[harmonic transition-state theory on rev-vdW-DF2] CH₃N(ads) → CH₂N(ads) + H(ads) on the Mo(321) surface (remark: this method missed its lab check on barriers): decadic logarithm of the forward rate coefficient in s⁻¹ at 200 °C = 8.6, decadic logarithm of the forward rate coefficient in s⁻¹ at 300 °C = 9.2, decadic logarithm of the forward rate coefficient in s⁻¹ at 400 °C = 9.7, log10 of the reverse rate constant in s⁻¹ at 300 °C, per site at unit coverages = 3.8
[harmonic transition-state theory on RPBE//rev-vdW-DF2] cleavage of adsorbed CH₃C(CH₂)CH₂ into a surface-bound trimethylenemethane ligand and one hydrogen adatom on Ru(101̄1), tmm: trimethylenemethane: decadic logarithm of the forward rate coefficient in s⁻¹ at 200 °C = 7.5, decadic logarithm of the forward rate coefficient in s⁻¹ at 300 °C = 8.4, decadic logarithm of the forward rate coefficient in s⁻¹ at 400 °C = 9.0, log10 of the reverse rate constant in s⁻¹ at 300 °C, per site at unit coverages = 6.6
[harmonic transition-state theory on RPBE//rev-vdW-DF2] reaction cyclo[CCCHCHCH]* → CHCHCHCC* on Al-terminated θ-CuAl2(001) (remark: the surface itself rearranges): decadic logarithm of the forward rate coefficient in s⁻¹ at 200 °C = -4.2, decadic logarithm of the forward rate coefficient in s⁻¹ at 300 °C = -1.1, decadic logarithm of the forward rate coefficient in s⁻¹ at 400 °C = 1.1
[harmonic transition-state theory on r²SCAN+rVV10//rev-vdW-DF2] the reaction CH2CCH2* → CH2CCH* + H* on N-terminated ε-TaN(10-11) (remark: the same calculation in rev-vdW-DF2 missed its lab check on barriers): decadic logarithm of the forward rate coefficient in s⁻¹ at 200 °C = 9.1, decadic logarithm of the forward rate coefficient in s⁻¹ at 300 °C = 9.8, decadic logarithm of the forward rate coefficient in s⁻¹ at 400 °C = 10.3, log10 of the reverse rate constant in s⁻¹ at 300 °C, per site at unit coverages = 2.0, common logarithm of the reaction probability per molecule striking the surface from the gas at 300 °C = 0.0